{"compound": "beta-Ga2O3", "space_group": "C2/m", "system": "Li on Ga's site next to Zr on Ga's site, charge 0, spin 1/2, on the Ga site with 4 O at a mean 1.84 Å and the Ga site with 6 O at a mean 2.00 Å, about C1 symmetry, nucleus: Ga with 6 O at 1.92 to 2.07 Å, 2.0 Å from the atom with the most spin", "method": "PBEsol on HSE06 geometries", "remark": "the sign means little, as η is near 1", "⁶⁹Ga quadrupole coupling constant [MHz]": 9.69}
{"compound": "hexagonal gallium nitride", "system": "Zn_Ga-Sc_Ga complex, charge 0, spin 1/2, about Cs symmetry, nucleus: Ga with 4 N at 1.91 to 1.95 Å, 3.82 Å from the atom with the most spin, mean of 2 alike", "method": "r²SCAN on HSE06 geometries", "⁶⁹Ga quadrupole coupling constant [MHz]": -6.76, "atomic spin population (Voronoi partitioning) [electrons]": -0.001}